Calculated properties

According to r²SCAN+rVV10, the reaction Pb* + F* + Zn(C2H5)2(g) → Pb(C2H5)* + ZnF(C2H5)(g) at a top Pb atom (originally bonded to 7 F) on beta-PbF2 (111) (1.35 nm² cell) (remark: not checked against measurements; may include a rearrangement of the surface) has an energy of reaction for ligand uptake of 0.92 eV.

According to r²SCAN+rVV10, H diffusion in bulk Mo (remark: the same calculation in r2SCAN missed its lab check) has an energy difference between substitutional H and the most stable state of H there of 2.14 eV and a relative energy of interstitial H, referenced to the most stable H state there of 0.00 eV.

At the PBE0-D4//rev-vdW-DF2 level, solid Zr(C15H28N3)(NMe2)3 (C15H28N3 has SMILES CN(C)C(=NC1CCCCC1)[N-]C1CCCCC1) (molecular crystal, space group P21/c, 4 formula units per primitive cell, hypothetical packing copied from the Ti analogue) (remark: the same calculation in rev-vdW-DF2 missed its lab check on differences between like compounds) shows a static sublimation energy without vibrational contributions of 116.7 kJ/mol, a sublimation enthalpy at 298 K, estimated as the static lattice energy magnitude minus 2RT of 111.8 kJ/mol and a change in D4 dispersion energy on sublimation (static, gas minus crystal) of 140.1 kJ/mol.

According to RPBE-D3//r²SCAN+rVV10, WF6 adsorbed on low-cristobalite SiO2(101) with a surface NH2 density of 4.9 nm⁻² (coverage 0.61 per nm², intact) (remark: not checked against measurements; the surface is metastable, as it has a lower form) has an adsorption energy E_ads (negative = exothermic) of -0.58 eV.

At the HSE06 + one-dimensional multiphonon theory level, a magnesium–fluorine defect pair (Mg_{Zn}–F_{i}) in InGaZnO4 (P2/m, monoclinic) (with its cations ordered, net spin 2 μB at charge +1 and 1 μB at charge 0, in a metastable form at charge 0) (remark: the same atoms are lower as another defect; the spin is unsure; the carrier changes its orbital on the way; from an extrapolated curve; other routes probably dominate; such values missed their lab check badly, and real capture can be far faster) shows a σ_n (direct multiphonon, 300 K, q = +1) of 1.1e-17 cm², a σ_n (direct multiphonon, 150 K, q = +1) of 2e-18 cm², a σ_n (direct multiphonon, 450 K, q = +1) of 3.3e-17 cm², a C_n (300 K, direct multiphonon capture, defect charge q = +1 before capture) of 2.6e-10 cm³/s, an activation energy of the electron capture cross-section near 300 K, charge state +1 of 0.07 eV and a σ_p (direct multiphonon, 300 K, q = 0) of 2.6e-18 cm².

At the HSE06-D3(BJ)//r²SCAN+rVV10 level, the etch step (*NH)2(*O)SiF + HF(g) + H2O(g) → (*NH)2SiF2 + *OH + H2O(g) (HF breaking the Si-O back bond, with H2O as the proton's relay) on amorphous Si2N2O terminated with 1.7 NH2, 3.4 OH and 3.4 NH groups per nm² (at the Si that starts bonded to F at 1.59, O at 1.64, N at 1.69 and N at 1.71 Å, whose 1.64 Å bond breaks, 1.18 nm² cell) (remark: r2SCAN+rVV10 missed its lab check on barriers; a lower path may exist; a proton is already shared or passed in the adsorbed state; its edge-sharing tetrahedra may be unusually reactive; one patch of a glass that a learned potential made; one site of one small amorphous model; the surface is metastable, as it has a lower form) shows an activation energy from the adsorbed state of 2.40 eV.

At the HSE level, P on Y's site in rhombohedral YOF (R-3m) shows a nearest-neighbour P–O distance, charge state -2 of 1.73 Å and a P dopant offset from the lattice site at q = -2 of 1.00 Å.

According to GGA-PBEsol, 3-atom Bi cluster on the clean buckled-dimer Si(100)-p(2×2) surface (lowest form found, unreacted with the surface) (remark: the same calculation in r2SCAN+rVV10 missed its lab check) has a cluster binding energy per atom vs. separated adatoms on the surface (positive = bound) of 0.62 eV, an energy cost of splitting off one atom as an isolated adatom of 0.22 eV and a cohesive energy per atom of the adsorbed cluster, including its bonding to the surface, vs. free atoms (positive = bound) of 3.50 eV.

According to HSE, manganese substituting for germanium (Mn_{Ge}) in cristobalite-like GeSe2 (I-42d, tetragonal) has a nearest-neighbour Mn–Se distance, charge state 0 of 2.39 Å, a Mn dopant offset from the lattice site at q = 0 of 0.24 Å, a nearest-neighbour Mn–Se distance, charge state -1 of 2.44 Å, a Mn dopant offset from the lattice site at q = -1 of 0.02 Å, a nearest-neighbour Mn–Se distance, charge state -2 of 2.51 Å and a Mn dopant offset from the lattice site at q = -2 of 0.01 Å.

According to DD-r²SCAN + one-dimensional multiphonon theory with HSE06 coupling, an oxygen interstitial (O_{i}) in baddeleyite (ZrO2) (net spin 1 μB at charge -1 and 0 μB at charge -2) (remark: one charge is never the lowest (negative U); such values missed their lab check badly, and real capture can be far faster) has a σ_n (direct multiphonon, 300 K, q = -1) of 1.5e-20 cm².

According to r²SCAN, P on Si's site with added H near the interface of nitrided SiO2 on the polar faces of 4H-SiC (0.7 Å into the 4H-SiC from interface 1, the Si face, (0001), of 4H-SiC against nitrided SiO2) (remark: one site in one model; a metastable level in HSE06; its depth differs with its charge; the same calculation in HSE06 missed its lab check) has a (+2/+1) charge transition level above the VBM of 4H-SiC of 1.41 eV.

At the optB88-vdW//rev-vdW-DF2 level, the reaction IrCp(CO)2(g) + 9/5 N2H4(g) → Ir(s) + 18/5 HCN(g) + 2 CO(g) + 3/2 H2(g) + 7/5 CH4(g) (remark: this method missed its lab check, putting depositions too far uphill) shows an electronic energy of reaction of 2.90 eV, a reaction free energy ΔG(T = 200 °C, p_i = 1 bar for each gas) of -1.90 eV, a reaction free energy ΔG(T = 300 °C, p_i = 1 bar for each gas) of -2.73 eV and a reaction free energy ΔG(T = 400 °C, p_i = 1 bar for each gas) of -3.56 eV.

According to GGA-PBEsol, Ti substituting for Sc at the coincidence interface of Al3Sc(111) with N-terminated WC-type TaN(0001) (one solute atom per 0.87 nm², matched at 1:4 surface cells, rotated by 0°, TaN strained by -1.6% and -1.6%) (remark: not checked against measurements; an idealized interface, with no sites tried inside the TaN) has an energy of the solute at its most stable segregation site minus that on a substitutional site in bulk Al3Sc of 0.00 eV.

According to PBEsol on r²SCAN geometries, yttrium substituting for tantalum (Y_{Ta}) in TaN (P-6m2, hexagonal) (remark: not checked against measurements) has a heat of solution of yttrium (references: bulk Y and bulk Ta) of 1.55 eV.

According to HSE, interstitial H at the (-111) twin boundary in monoclinic HfO2 (charge -1, one solute atom per 1.32 nm²) (remark: not checked against measurements; no finite-size charge correction; the two grains differ in potential) has an E_seg,min (bulk interstitial reference in HfO2, negative = bound) of -1.64 eV.

According to HSE06 on r²SCAN+rVV10 geometries, La in place of Hf at the 180° domain wall on (010) in polar orthorhombic (Pca21) HfO2 (with the tetragonal pattern kept and the polar layers in register, at +1% biaxial strain across the polar axis, charge -1, defect at (0, 0, 0) of the non-polar parent's cell, one defect per 53 Å² of wall, wall moving with oxygen staying in its cation tetrahedron) (remark: not checked against measurements) has an intrinsic domain-wall motion barrier (no defect) for the same wall area of 0.318 eV.